Computed values

Calculations on trigonal CaGe2 (P-3m1, No. 164) with GGA-PBEsol (remark: doubtful: it includes the strain energy of another functional's geometry) yield a formation energy of -0.51 eV atom⁻¹.
Calculations on a two-dimensional crystal of monoclinic MgP2TiS6 (C2, No. 5) (2-layer slab) with r2SCAN meta-GGA (remark: not the ground state; doubtful: it includes the strain energy of another functional's geometry) yield a cleaving energy of 0.00 J/m².
With GGA-PBE, we obtain for the (11-20) face of rhombohedral MgPb (R-3m, No. 166) (film thickness 8.9 Å) a density of states within about 0.2 eV of the Fermi energy of 0.529 states/eV per atom.
Calculations on the (010) surface of TaTiO4 (Cmmm) (10.2 Å film) with DFT-LDA yield a density of states within about 0.2 eV of the Fermi energy of 0.521 states/eV per atom, a degree of spin polarisation around EF of 45.35 % and a largest single-site spin moment (m_max) of 0.459 Bohr magnetons.
Calculations on orthorhombic CuAl5O8 (Pmna, No. 53) with GGA-PBEsol yield a shear modulus (VRH average) of 97.41 GPa, an E_VRH of 253.8 GPa and a highest Γ-point phonon frequency of the simulation cell of 794.0 cm^-1.
Calculations on the (100) face of orthorhombic Nb2CN (Imm2, No. 44) (film thickness 4.5 Å) with GGA-PBEsol yield a work function φ of 3.60 eV.
With GGA-PBE, we obtain for monoclinic TaAsP (P2/m, No. 10) a length of lattice vector a of 7.706 Å, a b lattice parameter of 3.358 Å, a cell parameter along the c axis of 8.595 Å, a theoretical density of 9.224 g/cm³, an average nearest-neighbour interatomic distance of 2.538 Å and a conventional-cell β of 111.7 deg.
With r2SCAN meta-GGA, we obtain for the (10-10) face of hexagonal MgIn5 (P-62m, No. 189) (film thickness 20.2 Å) (remark: doubtful: it includes the strain energy of another functional's geometry) a surface formation energy of 0.37 J/m².